Computed values

We ran PBEsol ΔSCF on HSE06 geometries on an O atom (bonded to 3 Al at 1.77 to 1.85 Å; 1.1 Å into the amorphous Al2O3 from the interface at the N face (000-1) of Al0.25Ga0.75N) in a stack of Al2O3/Al0.25Ga0.75N(0001) (remark: atoms' shifts narrowly missed their lab check; one small model of the interface; the glass has partly ordered) and found that its core-level O 1s binding-energy shift (relative to the mean line inside the amorphous Al2O3) is 0.38 eV, its initial-state part of the O 1s shift (relative to the mean line inside the amorphous Al2O3) is 0.48 eV and its final-state (screening) part of the O 1s shift (relative to the mean line inside the amorphous Al2O3) is -0.10 eV.
We ran r2SCAN ΔSCF on an O atom (neighbours Ga at 1.82 Å (which has 4 O), Zn at 2.04 Å (3 O), In at 2.10 Å (5 O); 2.38 Å from the defect) at an O vacancy (charge +2; the missing O was bonded to 2 In, 1 Ga and 1 Zn; nearest metals Zn at 1.8 Å, Ga at 2.5 Å, In at 2.6 Å, In at 2.7 Å and Zn at 3.5 Å) in amorphous InGaZnO_x (In/Ga/Zn molar ratio 4/2/3) (remark: not checked against measurements; a learned potential made the glass; the structure isn't a minimum in HSE06; without the cell's charged background, about 0.2 eV higher per unit of positive charge) and found that its core-level O 1s binding-energy shift (relative to its element's mean in the defect-free film) is 0.21 eV.
We ran HSE06 ΔSCF on r2SCAN geometries on an O atom (neighbours Zn at 1.94 Å (which has 5 O), Zn at 2.00 Å (4 O), In at 2.06 Å (5 O), Zn at 2.20 Å (6 O); 3.27 Å from the defect) at an O vacancy holding one H (charge -1; as H on metal; the missing O was bonded to 3 In and 1 Ga; nearest metals In at 2.1 Å, In at 2.3 Å, Ga at 2.4 Å, In at 2.6 Å and Ga at 3.7 Å) in amorphous InGaZnO4 (remark: not checked against measurements; a learned potential made the glass; metals trap two of the electrons, and in HSE06 such forms are almost never as stable as charge +1; without the cell's charged background, about 0.2 eV higher per unit of positive charge) and found that its core-level O 1s binding-energy shift (relative to its element's mean in the defect-free film) is -0.93 eV.
We ran PBEsol ΔSCF on HSE06 geometries on an O atom (bonded to 2 Si at 1.63 to 1.64 Å with an angle of 125°; 3.1 Å from the defect's centre; 2.6 Å into the amorphous SiO2 from the interface at the Si face (0001) of 4H-SiC) at a Si dangling bond (backed by three C) with added F (charge 0; 0.1 Å into the 4H-SiC from the interface at the Si face (0001) of 4H-SiC) in a stack of SiO2 on the polar faces of 4H-SiC (model 2) (remark: atoms' shifts narrowly missed their lab check; one small model of the interface) and found that its core-level O 1s binding-energy shift (relative to the mean line inside the amorphous SiO2 without the defect) is -0.63 eV, its initial-state part of the O 1s shift (relative to the mean line inside the amorphous SiO2 without the defect) is -0.31 eV and its final-state (screening) part of the O 1s shift (relative to the mean line inside the amorphous SiO2 without the defect) is -0.32 eV.
When an O atom (neighbours Ga at 1.78 Å (which has 4 O), Ga at 1.79 Å (5 O); 2.93 Å from the defect) at an O vacancy (charge 0; the missing O was bonded to 3 Ga; nearest metals Ga at 1.4 Å, Ga at 1.5 Å, Ga at 2.1 Å, Ga at 3.2 Å and Ga at 3.3 Å) in amorphous Ga-Zn oxide (Ga:Zn = 5:1) is calculated with LAK ΔSCF on r2SCAN geometries (remark: not checked against measurements; a learned potential made the glass), the core-level O 1s binding-energy shift (relative to its element's mean in the defect-free film) is -1.32 eV.
We ran HSE06 ΔSCF on an O atom (bonded to 2 Si at 1.63 to 1.67 Å with an angle of 127°; 3.2 Å from the defect's centre; 0.9 Å into the amorphous SiO2 from the interface) at a Si dangling bond (backed by two Si and one Ge) (charge 0; spin moment 1 μB; 0.9 Å into the Si0.75Ge0.25 from the interface) in a stack of SiO2 on strained Si0.75Ge0.25(110) lattice-matched in plane to Si (remark: atoms' shifts narrowly missed their lab check; one small model of the interface; the mean of any spin-split line) and found that its core-level O 1s binding-energy shift (relative to the same atom without the defect) is -0.01 eV.
We ran r2SCAN ΔSCF on La replacing Al (La_Al) in α-Al2O3 (charge 0, atom: O with 3 Al at 1.83 to 1.94 Å and 1 La at 2.48 Å, 2.5 Å from the defect) (remark: such values missed their lab check) and found that its core-level O 1s binding-energy shift (relative to the perfect crystal) is -0.58 eV, its initial-state part of the O 1s shift (relative to the perfect crystal) is -0.43 eV and its final-state (screening) part of the O 1s shift (relative to the perfect crystal) is -0.15 eV.
When an O atom (bonded to C, and to 2 Hf of the surface) of intact adsorbed acetic acid on aminated (001)-oriented monoclinic HfO2 with surface densities of 3.8 nm⁻² for bridging NH2 and 3.8 nm⁻² for bridging OH (0.95 nm⁻² coverage) is calculated with HSE06 ΔSCF on r2SCAN+rVV10 geometries (remark: not checked against measurements; the surface is metastable, as it has a lower form; at best metastable, as a reacted form is lower; a bond of the surface opens), the core-level O 1s binding-energy shift (relative to O bonded to C in gaseous AcOH) is -2.26 eV.
We ran r2SCAN ΔSCF on r2SCAN+rVV10 geometries on an O atom (in OH; bonded to H, and to 2 Ru of the surface) of the adsorbed product of the step H2O → OH* + H* (H2O dissociates at a bond to H) on O-precovered Ru(0001) (0.25 ML, hcp sites, 2×2) (0.99 nm⁻² coverage) (remark: not checked against measurements; the product may have lower forms) and found that its core-level O 1s binding-energy shift (relative to O bonded to 2 H in gaseous H2O, after adding the adsorbate-free surface's work function) is -3.91 eV, its initial-state part of the O 1s shift (relative to O bonded to 2 H in gaseous H2O, after adding the adsorbate-free surface's work function) is 1.42 eV and its final-state (screening) part of the O 1s shift (relative to O bonded to 2 H in gaseous H2O, after adding the adsorbate-free surface's work function) is -5.33 eV.
When an O atom (bonded to 1 Ga at 1.84 Å and 2 In at 2.12 to 2.14 Å; 1.3 Å into the amorphous InGaZnO4 from the interface) in a stack of a-SiO2/a-InGaZnO4 stack is calculated with PBEsol ΔSCF on HSE06 geometries (remark: atoms' shifts narrowly missed their lab check; one small model of the interface), the core-level O 1s binding-energy shift (relative to the mean line inside the amorphous InGaZnO4) is -0.26 eV, the initial-state part of the O 1s shift (relative to the mean line inside the amorphous InGaZnO4) is -0.44 eV and the final-state (screening) part of the O 1s shift (relative to the mean line inside the amorphous InGaZnO4) is 0.18 eV.
When an O atom (bonded to 1 Ti at 1.77 Å and 1 Hf at 1.93 Å with an angle of 145°; 2.9 Å from the defect's centre; 1.8 Å into the monoclinic HfO2(010) from the electrode's outer plane) at Al on Hf's site (3.3 Å into the monoclinic HfO2(010) from the electrode's outer plane) in a stack of monoclinic HfO2(010) between TiN(001) electrodes with 3.7 more O per nm² is calculated with r2SCAN ΔSCF (remark: atoms' shifts narrowly missed their lab check; one small model of the interface), the core-level O 1s binding-energy shift (relative to the same atom without the defect) is -0.68 eV.
We ran HSE06 ΔSCF on r2SCAN geometries on an O atom (neighbours Ga at 1.82 Å (which has 4 O), In at 2.11 Å (5 O), In at 2.27 Å (6 O); 2.36 Å from the defect) at interstitial H (charge -1; as H on metal; nearest metals In at 2.0 Å, Ga at 2.1 Å, In at 2.2 Å, Ga at 2.6 Å and Ga at 3.0 Å) in amorphous In-Ga-Zn oxide (In:Ga:Zn = 2:2:1) (remark: not checked against measurements; a learned potential made the glass; usually not the lowest form at this charge; without the cell's charged background, about 0.2 eV higher per unit of positive charge) and found that its core-level O 1s binding-energy shift (relative to its element's mean in the defect-free film) is -0.41 eV.
We ran HSE06 ΔSCF on r2SCAN geometries on Cu replacing Hf (Cu_Hf) in ordered Hf0.5Zr0.5O2 (space group Pc) (polar orthorhombic phase, Hf and Zr in alternate (001) planes, charge -3, atom: O with 2 Zr at 2.05 to 2.17 Å and 1 Hf at 2.07 Å, 3.1 Å from the defect) (remark: such values missed their lab check) and found that its core-level O 1s binding-energy shift (relative to the same site in the perfect crystal) is -1.20 eV and its core-level O 1s binding-energy shift (relative to the mean over O's sites in the perfect crystal) is -0.96 eV.
We ran HSE06 ΔSCF on r2SCAN+rVV10 geometries on an O atom (in C4H10AlO4; bonded to C and Al; accepting an H bond from O) of the adsorbed product of the step O-AlMe(OiPr)* + O3 → O-AlMe(OCMe2-OOOH)* (earlier: AlMe2(OiPr) monomer binds at O-H and loses Me as CH4) on α-cristobalite SiO2(101) surface with 4.9 single silanol groups per nm² (0.61 nm⁻² coverage) (remark: not checked against measurements; the product may have lower forms) and found that its core-level O 1s binding-energy shift (relative to O bonded to C and Al in gaseous AlMe2(OiPr)) is 0.26 eV.
We ran LAK ΔSCF on r2SCAN geometries on an O atom (neighbours Ga at 1.86 Å (which has 4 O), Zn at 1.96 Å (4 O), In at 2.15 Å (6 O); 2.49 Å from the defect) at an O vacancy (charge +2; the missing O was bonded to 1 Ga and 3 Zn; nearest metals Zn at 2.1 Å, Ga at 2.3 Å, Zn at 2.5 Å, Zn at 2.6 Å and Zn at 3.1 Å) in amorphous In-Ga-Zn oxide (In:Ga:Zn = 1:3:6) (remark: not checked against measurements; a learned potential made the glass; includes a lasting rearrangement of the glass; without the cell's charged background, about 0.2 eV higher per unit of positive charge) and found that its core-level O 1s binding-energy shift (relative to its element's mean in the defect-free film) is -0.46 eV.
When the C–O complex (C_Si–O_i) in 4H-SiC (4H polytype, charge 0, on the Si site with 4 C at 1.88 to 1.89 Å and the C site with 4 Si at 1.88 to 1.90 Å, atom: O with 1 C at 1.42 Å and 2 Si at 1.61 to 1.96 Å, part of the defect) is calculated with HSE06 ΔSCF on r2SCAN geometries (remark: such values missed their lab check), the core-level O 1s binding-energy shift (relative to O on C's site at charge +2) is -2.08 eV.